{"compound": "clean Cu(111)", "system": "surface Cu atom (bonded to 9 Cu, and to Cl and W of the adsorbate; 0.1 Å above the adsorbate-free surface's top heavy atom; one of 2 alike) beside intact adsorbed WCl5, at a coverage of 1.14/nm²", "method": "r²SCAN on r²SCAN+rVV10 geometries", "remark": "may be in another magnetic state", "atoms-in-molecules (AIM) charge on Cu in the ground state [e]": 0.09, "final-state partial charge on Cu from Bader analysis, including the charge of the core hole [e]": 0.61}